At the r2SCAN level, a (101)-oriented O2Pb surface (Pnma) shows a surface energy per unit area of 0.52 J/m2.
At the RPBE level, a (211)-oriented Sc3Si2 surface (P4/mbm) shows a DFT-RPBE adsorption energy E_ads of N of -2.74 eV.
At the learned potential, on a structure that it relaxed and DFT didn't level, a (110)-oriented AuGa2Tm surface (Cmcm) (slab: large) shows an adsorption energy of CO predicted by a machine-learned interatomic potential on its own optimized structure, with no DFT optimization of -0.55 eV.
According to r2SCAN, Ag5Au3S4 (P1) has a modulus of elasticity in shear of 7 GPa and an elastic modulus (E) of 19 GPa.
According to r²SCAN+rVV10, GeNi2Zn3 (Fd-3m) has a density ρ of 8.34 g/cm^3, a ΔE vs. competing phases of 13 meV/atom, a cohesive energy (E_coh) of 3.38 eV/atom and a total DOS at the Fermi energy of 0.31 per eV per atom. Experiment gives it a density of 7.96 g/cm³ (Ni2SiZn3 type, X-ray density, X-ray diffraction).
According to r²SCAN+rVV10, Nb3SiTe6 (Pnma) has a surface energy for the energetically favored orientation and termination of 0.19 J/m2 and a WF of the most easily formed facet in its most stable termination of 4.97 eV.
At the r2SCAN level, a (10-2)-oriented LaSSe surface (P21/c) shows a surface energy per unit area of 0.59 J/m2.
At the r²SCAN+rVV10 level, the (11-1) surface of Cs2AsTe3 (P21/c) shows a surface energy per unit area of 0.22 J/m2.
According to r²SCAN, against HSE06's band edges, the point defect S_N in sinoite (N2OSi2) has a donor transition level below the conduction band minimum of 1.96 eV, an acceptor transition level relative to the valence band maximum of 4.65 eV and a deepest defect level measured from the nearest band edge of 1.96 eV.
According to the study of a defect (r²SCAN+rVV10, against HSE06's band edges, with one trapped carrier's self-interaction removed), N on Se's site in SiSe2 (Ibam) has a defect formation energy for a midgap Fermi level, minimized over the allowed atomic chemical potentials of 2.32 eV.
At the r²SCAN+rVV10 level, As7Ga8N (F-43m) shows a modulus of elasticity in shear of 47 GPa and an elastic modulus (E) of 118 GPa.
According to r²SCANh, Bi6La17O36Sc (P1) (remark: with spin-orbit coupling) has a ΔE vs. competing phases of 92 meV/atom.
At the r2SCAN level, Ce2InO2 (I4/mmm) shows a formation energy from the elements of -2.62 eV/atom.
At the r2SCAN level, a (010)-oriented B4Mo3Ti3 surface (Amm2) shows a WF of 3.82 eV.
At the r2SCAN level, a (121)-oriented OsTa4 surface (I4/m) shows a WF of 4.68 eV.
At the r2SCAN level, ZnTaO3 (P-1) shows a formation energy from the elements of -2.39 eV/atom.